Compound, System, Functional, Remark, Result
polar orthorhombic (Pca21) HfO₂ with Sc on 12.5% of the cation sites and compensating vacancies on 3.12% of the O sites, "(111) film, +2% biaxial strain, Hf₂₈Sc₄O₆₂ SQS cell, homogeneous polarization switching with polar and spacer layers interchanged", r2SCAN, not checked against measurements, "ferroelectric switching barrier 48.2 meV per formula unit; ΔE(reversed − initial), same dopant site occupancy 23.0 meV per formula unit; spontaneous polarisation along c, taken as half the switched charge 40.5 μC cm⁻²"
polar orthorhombic (Pca21) HfO2 with Y on 6.25% of the cation sites and compensating vacancies on 1.56% of the O sites, "(001) film at -1% biaxial strain, one quasi-random Hf30Y2O63 cell, uniform polarization reversal with oxygen crossing the cation planes, through Pbcm", HSE06 on r2SCAN+rVV10 geometries, not checked against measurements, ferroelectric switching barrier 187.3 meV per formula unit
polar orthorhombic (Pca21) Hf₀.₅Zr₀.₅O₂ with Ca on 6.25% of the cation sites and compensating vacancies on 3.12% of the O sites, "(001) film, +2% biaxial strain, Hf₁₅Zr₁₅Ca₂O₆₂ SQS cell, homogeneous polarization switching with polar and spacer layers interchanged", r2SCAN, not checked against measurements, "ferroelectric switching barrier 27.1 meV per formula unit; ΔE(reversed − initial), same dopant site occupancy 26.7 meV per formula unit; spontaneous polarisation along c, taken as half the switched charge 35.5 μC cm⁻²"
"vacancy-compensated, anion-doped Pca2₁ ZrO₂ with N on 3.12% of anion sites and 1.56% of O sites empty", "film normal (111), +2% biaxial strain, Zr₃₂O₆₁N₂ supercell, collective polarization reversal by polar-spacer layer role swap", PBEsol, not checked against measurements, "ferroelectric switching barrier 37.6 meV per formula unit; ΔE(reversed − initial), same dopant site occupancy 27.7 meV per formula unit; spontaneous polarisation along c, taken as half the switched charge 46.0 μC cm⁻²"
neodymium-doped wurtzite AlN (4.17% of cation sites), "zero stress, one Al₄₆Nd₂N₄₈ SQS supercell, best unconstrained minimum-energy path found for switching 48 f.u.", LDA, not checked against measurements, ferroelectric switching barrier 84.5 meV per formula unit
polar o-ZrO₂ with 12.5% of the cations replaced by Ce, "(001) layer, -2% biaxial strain, one quasi-random Zr₂₈Ce₄O₆₄ structure, lowest polarization-inversion path found with no constraint on the path, 32 formula units", LDA, not checked against measurements, ferroelectric switching barrier 8.2 meV per formula unit
wurtzite AlN with In on 8.33% of the cation sites and Lu on 8.33% of the cation sites, "stress-free, one quasi-random Al40In4Lu4N48 cell, lowest unconstrained path found for polarization reversal in 48 formula units", PBEsol, not checked against measurements, ferroelectric switching barrier 83.4 meV per formula unit
polar Pca2₁ phase of HfO₂ with 6.25 cat.% Y and 3.12 cat.% Mo, "σ = 0, Hf₂₉Y₂MoO₆₄ SQS (one configuration), homogeneous P reversal through P4_2/nmc", r2SCAN+rVV10, not checked against measurements, "ferroelectric switching barrier 59.5 meV per formula unit; ΔE(reversed − initial), same dopant site occupancy -6.7 meV per formula unit; spontaneous polarisation along c, taken as half the switched charge 53.2 μC cm⁻²"
wurtzite-type AlN with zinc substituted on 16.7% and silicon on 16.7% of the cation sites, "(0001)-oriented film at -1% epitaxial strain, biaxial, one Al₃₂Zn₈Si₈N₄₈ special quasirandom structure, uniform switching through the hexagonal layered (h-BN-type) phase", LDA, not checked against measurements, "ferroelectric switching barrier 553.8 meV per formula unit; ΔE(reversed − initial), same dopant site occupancy 0.3 meV per formula unit; spontaneous polarisation along c, taken as half the switched charge 144.6 μC cm⁻²"
wurtzite GaN with Mg on 16.7% of the cation sites and Hf on 16.7% of the cation sites, "(0001) film at +2% biaxial strain, one quasi-random Ga32Mg8Hf8N48 cell, lowest unconstrained path found for polarization reversal in 48 formula units", r2SCAN, not checked against measurements, ferroelectric switching barrier 77.7 meV per formula unit
polar orthorhombic (Pca21) ZrO2 with Sn on 6.25% of the cation sites, "(001) film at -2% biaxial strain, one quasi-random Zr30Sn2O64 cell, uniform polarization reversal through the tetragonal structure", r2SCAN, not checked against measurements, "ferroelectric switching barrier 45.5 meV per formula unit; ΔE(reversed − initial), same dopant site occupancy 0.8 meV per formula unit; spontaneous polarisation along c, taken as half the switched charge 57.5 μC cm⁻²"
polar orthorhombic (Pca21) Hf0.5Zr0.5O2 with La on 3.12% of the cation sites and P on 3.12% of the cation sites, "stress-free, one quasi-random Hf15Zr15LaPO64 cell, uniform polarization reversal with oxygen crossing the cation planes, through Pbcm", r2SCAN+rVV10, not checked against measurements, "ferroelectric switching barrier 156.0 meV per formula unit; ΔE(reversed − initial), same dopant site occupancy 12.1 meV per formula unit; spontaneous polarisation along c, taken as half the switched charge 73.0 μC cm⁻²"
polar orthorhombic (Pca21) Hf0.5Zr0.5O2 with Pr on 6.25% of the cation sites and compensating vacancies on 1.56% of the O sites, "stress-free, one quasi-random Hf15Zr15Pr2O63 cell, lowest unconstrained path found for polarization reversal in 32 formula units", HSE06 on r2SCAN+rVV10 geometries, not checked against measurements, ferroelectric switching barrier 54.6 meV per formula unit
"Hf₀.₅Zr₀.₅O₂ in the polar orthorhombic phase (space group Pca2_1, No. 29) with uncompensated V_O on 1.56% of O sites", "(111) layer, -2% biaxial strain, one quasi-random Hf₁₆Zr₁₆O₆₃ structure, lowest polarization-inversion path found with no constraint on the path, 32 formula units", r2SCAN, not checked against measurements; a path that begins at a vacancy wasn't tried, ferroelectric switching barrier 29.3 meV per formula unit
polar o-HfO₂ with 6.25% of the cations replaced by Ce, "(001) layer, +1% biaxial strain, one quasi-random Hf₃₀Ce₂O₆₄ structure, lowest polarization-inversion path found with no constraint on the path, 32 formula units", PBEsol, not checked against measurements; its saddle is one of uniform reversal, ferroelectric switching barrier 28.6 meV per formula unit
gallium-doped wurtzite Zn₀.₆₇Mg₀.₃₃O (4.17% of the cation sites) with 2.08% compensating cation vacancies, "unstressed, one Zn₂₉Mg₁₆Ga₂O₄₈ SQS, uniform polarity inversion across the flat-layer hexagonal state", PBEsol, not checked against measurements, "ferroelectric switching barrier 45.7 meV per formula unit; ΔE(reversed − initial), same dopant site occupancy -1.6 meV per formula unit"
polar orthorhombic (Pca21) ZrO2 with La on 3.12% of the cation sites and H on 1.56% of the anion sites, "stress-free, one quasi-random Zr31LaO63H cell, uniform polarization reversal through the tetragonal structure", r2SCAN, not checked against measurements, "ferroelectric switching barrier 42.6 meV per formula unit; ΔE(reversed − initial), same dopant site occupancy 11.5 meV per formula unit; spontaneous polarisation along c, taken as half the switched charge 48.8 μC cm⁻²"
Hf₀.₅Zr₀.₅O₂ in the polar orthorhombic Pca2_1 phase, "Hf₁₆Zr₁₆O₆₄ SQS (one configuration), (101) film strained biaxially by 0%, collective polarization reversal, o-t-o path", r2SCAN, not checked against measurements, "ferroelectric switching barrier 62.5 meV per formula unit; spontaneous polarisation along c, taken as half the switched charge 52.0 μC cm⁻²"
polar orthorhombic (Pca21) Hf0.5Zr0.5O2 with Eu on 12.5% of the cation sites and compensating vacancies on 3.12% of the O sites, "stress-free, one quasi-random Hf14Zr14Eu4O62 cell, uniform polarization reversal with oxygen crossing the cation planes, through Pbcm", PBEsol, not checked against measurements, "ferroelectric switching barrier 160.6 meV per formula unit; ΔE(reversed − initial), same dopant site occupancy 25.1 meV per formula unit; spontaneous polarisation along c, taken as half the switched charge 69.7 μC cm⁻²"
wurtzite-type AlN with strontium substituted on 4.17% and silicon on 4.17% of the cation sites, "unstressed, one Al₄₄Sr₂Si₂N₄₈ SQS, uniform polarity inversion across the flat-layer hexagonal state", HSE06 on r2SCAN+rVV10 geometries, not checked against measurements, ferroelectric switching barrier 283.1 meV per formula unit
polar orthorhombic (Pca21) Hf₀.₇₅Zr₀.₂₅O₂ with Ba on 6.25% of the cation sites and compensating vacancies on 3.12% of the O sites, "fully relaxed, one Hf₂₃Zr₇Ba₂O₆₂ SQS, uniform shift-across (SA) switching path through Pbcm, O passing through the cation planes", LDA, not checked against measurements, "ferroelectric switching barrier 129.3 meV per formula unit; ΔE(reversed − initial), same dopant site occupancy -3.3 meV per formula unit; spontaneous polarisation along c, taken as half the switched charge 60.4 μC cm⁻²"
wurtzite-type AlN with calcium substituted on 16.7% and hafnium on 16.7% of the cation sites, "(0001) layer, +3% biaxial strain, one quasi-random Al₃₂Ca₈Hf₈N₄₈ structure, lowest polarization-inversion path found with no constraint on the path, 48 formula units", PBEsol, not checked against measurements, ferroelectric switching barrier 32.8 meV per formula unit
wurtzite-type GaN with beryllium substituted on 4.17% and germanium on 4.17% of the cation sites, "zero stress, one Ga₄₄Be₂Ge₂N₄₈ SQS supercell, best unconstrained minimum-energy path found for switching 48 f.u.", r2SCAN+rVV10, not checked against measurements, ferroelectric switching barrier 118.7 meV per formula unit
wurtzite-type GaN with lithium substituted on 4.17% and phosphorus on 4.17% of the cation sites, "unstressed, one Ga₄₄Li₂P₂N₄₈ SQS, uniform polarity inversion across the flat-layer hexagonal state", r2SCAN+rVV10, not checked against measurements, "ferroelectric switching barrier 458.8 meV per formula unit; ΔE(reversed − initial), same dopant site occupancy 2.2 meV per formula unit; spontaneous polarisation along c, taken as half the switched charge 135.5 μC cm⁻²"